## 3C-CSi, Zr at the C position, charge-neutral defect, Zr relaxed from the lattice site to an interstitial-like position next to a vacancy
r²SCAN results
off-center displacement of Zr: 1.01 Å

## hexagonal GaN, Zr at the Ga position, charge state +1
r²SCAN results
off-center displacement of Zr: 0.05 Å

## GaInO4Zn (R3m), Zr at the Zn position, ordered structure, +2 charge state
r²SCAN results
off-center displacement of Zr: 0.03 Å